crystal & space group & system & functional & work function φ [eV] & measured \\
\hline
MgPd2Cu & Fm-3m & (100) surface, ending in half a plane of Pd over MgCu & DFT-r2SCAN & 4.01 & - \\
Sr3Al2Ge4 & C2/m & (20-1) surface, ending in Ge over Sr & DFT-r2SCAN & 2.99 & - \\
(0001) Ga2Co5Sm2 surface & R-3m & Co-terminated, with Sm beneath & DFT-r2SCAN & 2.92 & - \\
(010) Al3Au2Sr surface & C2/m & Al3Au2Sr-terminated, with Al3Au2Sr beneath & DFT-r2SCAN & 3.93 & - \\
(111) V3CaSb4 surface & Fmmm & VSb-terminated, with Sb beneath & DFT-r2SCAN & 3.71 & - \\
(110) bcc chromium surface & - & Cr-terminated, with Cr beneath & DFT-r2SCAN & 4.66 & Cr (α, bcc, Im-3m): work function = 4.5 eV \\
(105) Cu2Bi2YO4Se2 surface & I4/mmm & O-terminated, with Cu, O and Se beneath & DFT-r2SCAN & 4.93 & - \\
(001) CuTiSi surface & Pnma & Ti-terminated, with Si beneath & DFT-r2SCAN & 3.89 & - \\
(0001) AlNb3C2 surface & P6_3/mmc & Nb-terminated, with C beneath & DFT-r2SCAN & 4.71 & - \\
(001) Hf5Si4 surface & P4_12_12 & Hf-terminated, with Hf and Si beneath & DFT-r2SCAN & 3.35 & - \\
(100) Ru2O5 surface & C2/c & terminated by a half layer of O, with O and Ru beneath & DFT-r2SCAN & 6.72 & - \\
(110) half-Heusler PtErSb surface & - & PtErSb-terminated, with PtErSb beneath & DFT-r2SCAN & 3.66 & - \\
(01-12) Y8P3Te4S surface & R-3m & terminated by 2 Y, with P2Te2 beneath & r2SCAN+rVV10 & 3.02 & - \\
(101) Al8Mn4Ca surface & I4/mmm & Al-terminated, with CaMn2Al2 beneath & DFT-r2SCAN & 3.99 & - \\
(001) Ga3MgSr surface & I-4m2 & Sr-terminated, with Ga beneath & DFT-r2SCAN & 2.38 & - \\
(0001) Al2SrGe2 surface & P-3m1 & terminated by a half layer of Sr, with Ge beneath & DFT-r2SCAN & 1.76 & - \\
YRh3O6 & Cmmm & (001) surface, ending in YRhO4 over Rh2O2 & DFT-r2SCAN & 3.75 & - \\
(001) In3Eu8 surface & P-1 & terminated by 2 Eu, with Eu beneath & DFT-r2SCAN & 2.51 & - \\
(100) Ti8S3 surface & C2/m & S-terminated, with Ti, Ti and S beneath & DFT-r2SCAN & 3.62 & - \\
Sr2Ti2O5 & Imma & (011) surface, ending in O over Sr, TiO2, O, Sr and TiO2 & DFT-r2SCAN & 2.19 & - \\
(0001) CrPdO2 delafossite surface & - & Pd-terminated, with O beneath & DFT-r2SCAN & 4.62 & - \\
(20-1) monoclinic trinickel tetraselenide surface & - & terminated by a half layer of Ni, with Se beneath & DFT-r2SCAN & 5.36 & - \\
(010) Zn4Ti3Mg surface & Pmmm & Ti2Zn2-terminated, with MgTiZn2 beneath & DFT-r2SCAN & 4.32 & - \\
(100) InScY14 surface & P4/mmm & Y3In-terminated, with 4 Y beneath & DFT-r2SCAN & 3.03 & - \\